First-principles data

Crystal & Space group & System & Functional & Remark & Result & experimental value \\
\hline
MoReS$_{4}$ & Pm & 2D sheet, 1L & PBE & - & calculated band gap 0.00 eV & - \\
(101)-oriented CuAl2-type CrSb$_{2}$ surface & I4/mcm & 8.5 Å thin film & PBEsol & - & magnetic moment 0.74 μB/atom & - \\
CdMnZnTe3 & Imm2 & (010) surface, 6.6 Å film & LDA & - & work function 4.78 eV & - \\
Fe$_{2}$PtPd & Pmmm & - & SevenNet-l3i5 (machine-learned potential) & - & volume 14.2 Å³/atom & - \\
Ga$_{3}$AlAsSb$_{3}$ & R3m & neutral Sb vacancy (site 3 of 3), biaxially strained by -1.5% in the (0001) plane (ordered-cell indices), supercell of 32 atoms & PBEsol & - & calculated gap between filled and empty levels 0.000 eV & - \\
ScAl$_{3}$O$_{6}$ & R3 & neutral Sc on the Al site (site 1 of 3), 40-atom supercell, elemental reference states & r2SCAN+D3(BJ)-ATM & - & formation energy -0.46 eV & - \\
Cd$_{4}$SnSiO$_{8}$ & F$\bar{4}$3m & - & r²SCAN & - & volume 12.8 Å³/atom & - \\
K2TaNbO6 & Fm-3m & - & HSE06@PBE & - & calculated band gap 3.67 eV & KTa0.5Nb0.5O3 (alloy): band gap = 3.6 eV \\
(001)-oriented NiB surface & Cmcm & 7.4 Å thin film & SevenNet-0 (machine-learned potential) & - & surface energy 1.85 J/m2 & - \\
Pb$_{5}$SeTe$_{4}$ & R$\bar{3}$m & Al dopant on a Pb site (site 1 of 3), 6.67% Al substitution & PBE & - & calculated widest gap near the Fermi level 0.486 eV; calculated gap between filled and empty levels 0.000 eV & - \\
BN & P$\bar{6}$m2 & C dopant on a N site (site 1 of 2), on 1 of 24 sublattice sites & optB88-vdW & doubtful: it includes the strain energy of another functional's geometry & substitution energy 4.27 eV & - \\
wurtzite ZnS & P63mc & (10-10) surface, 10.0 Å film & HSE06@PBE & - & ionization potential 6.83 eV & ZnS (phase not stated): ionisation energy = 7.5 eV (photothreshold) \\
ε-Ag$_{3}$Sn & Pmmn & - & PBEsol & - & lattice constant a 4.787 Å; lattice constant b 5.923 Å; lattice constant c 5.124 Å & a = 2.99, c = 4.81 Å (on the paper's own axes) \\
Cd$_{2}$HgS$_{2}$Te & P3m1 & - & PBEsol & without LO-TO splitting & highest zone-center phonon 279 cm-1 & - \\
WSSe & - & neutral W vacancy in a sheet, 36-atom supercell, elemental reference states & PBE & doubtful: it includes the strain energy of another functional's geometry & formation energy 5.71 eV & - \\
GeHfSn$_{2}$O$_{8}$ & P$\bar{4}$m2 & - & MACE-MPA-0 (machine-learned potential) & doubtful: the cell and its end members may not have kept one structure & energy of mixing from GeHf3O8 and GeSn3O8 in the P-4m2 structure -12.24 meV/atom & - \\